formula	case	functional	remark	result
NiCl2/Si-terminated NiSi2(111) with an I precoverage of 6.1 nm⁻²	simulation cell of 1.15 nm² in the surface plane	rev-vdW-DF2	a bond is so stretched that an adsorbate may be little more than its pieces	adsorbate net charge from Bader charge analysis -1.28 e; adsorbate-induced work function change 0.00 eV; maximum harmonic vibrational wavenumber of the adsorbate 303 cm-1
C2H5 adsorbed on the (0001) face of ruthenium with an existing adlayer of 2.5 acac/nm²	1.59 nm² cell, acac: acetylacetonate	rev-vdW-DF2	-	adsorbate net charge from Bader charge analysis -0.29 e; adsorbate-induced work function change -0.04 eV; maximum harmonic vibrational wavenumber of the adsorbate 3065 cm-1
AlH(CH3) adsorbed on Al-terminated Al3Ti(110) with 17.1 × 10¹⁴ atoms/cm² of predeposited Al	simulation cell of 1.4 nm² in the surface plane	rev-vdW-DF2	-	adsorbate net charge from Bader charge analysis -0.29 e; adsorbate-induced work function change -0.01 eV; maximum harmonic vibrational wavenumber of the adsorbate 3016 cm-1
CoCl2 adsorbed on Co/Si-terminated CoSi(100) precovered with 6.8 CH3 per nm²	1.17 nm² cell	rev-vdW-DF2	the layer rearranges into a higher form than its reference, and a lower one may exist	adsorbate net charge from Bader charge analysis -0.92 e; adsorbate-induced work function change 0.58 eV; maximum harmonic vibrational wavenumber of the adsorbate 346 cm-1
CHCCHCCH adsorbed on Ir(100)	-	rev-vdW-DF2	-	adsorbate net charge from Bader charge analysis -0.72 e; adsorption-induced work function change at a coverage of one adsorbate per 1.19 nm² -0.69 eV; maximum harmonic vibrational wavenumber of the adsorbate 3012 cm-1
Rh(EtCp)(cod) adsorbed on Rh(211) precovered with 7.3 CO per nm²	1.78 nm² cell, cod: 1,5-cyclooctadiene	rev-vdW-DF2	-	adsorbate net charge from Bader charge analysis 0.71 e; adsorbate-induced work function change -1.48 eV; maximum harmonic vibrational wavenumber of the adsorbate 3121 cm-1
atomic H adsorbed on Si-terminated Mo3Si(110) precovered with 6.7 I per nm²	1.35 nm² cell	rev-vdW-DF2	-	adsorbate net charge from Bader charge analysis -0.36 e; adsorbate-induced work function change 0.00 eV; maximum harmonic vibrational wavenumber of the adsorbate 1288 cm-1
ClF3 on the GaN(0001) surface with 3/4 ML OH and 1/4 ML H2O on the top Ga atoms	coverage 0.95 × 10¹⁴ cm⁻², molecular state	r2SCAN+rVV10	the slab has an unscreened polarization field; the surface is metastable, as it has a lower form; at best metastable, as a reacted form is lower in r2SCAN+rVV10	Q_Bader(adsorbate), net -0.26 e; shift in the local vacuum level above the surface upon adsorption 0.65 eV
XeF2 bound to hydroxylated monoclinic HfO2(001), areal density of bridging OH 7.6/nm²	coverage 0.95 × 10¹⁴ cm⁻², molecular state	r2SCAN+rVV10	at best metastable, as a reacted form is lower in r2SCAN+rVV10	Q_Bader(adsorbate), net -0.01 e; shift in the local vacuum level above the surface upon adsorption -0.26 eV
Al(N(CH3)2)Cp adsorbed on Al/Ru-terminated RuAl(110)	-	rev-vdW-DF2	an adsorbate's ring lies on the surface, and has nearly left its metal; some starts fell apart, so it may be short-lived	adsorbate net charge from Bader charge analysis 0.03 e; adsorption-induced work function change at a coverage of one adsorbate per 1.01 nm² -1.00 eV; maximum harmonic vibrational wavenumber of the adsorbate 3087 cm-1
NbBr5 on CH3-covered, Si-terminated NbSi2(10-12) (CH3 coverage 6.5 nm⁻²)	simulation cell of 1.53 nm² in the surface plane	rev-vdW-DF2	the surface itself rearranges; includes a transfer of charge that depends on the cell, and is probably overstated; it may split as it lands; may include a further rebuilding of the surface	adsorbate net charge from Bader charge analysis -0.50 e; adsorbate-induced work function change 1.16 eV; maximum harmonic vibrational wavenumber of the adsorbate 305 cm-1
cyclo[CCCH2CCHCHCHCH]/θ-CuAl2(101), Al/Cu termination	-	rev-vdW-DF2	-	adsorbate net charge from Bader charge analysis -2.00 e; adsorption-induced work function change at a coverage of one adsorbate per 1.41 nm² -0.41 eV; maximum harmonic vibrational wavenumber of the adsorbate 3054 cm-1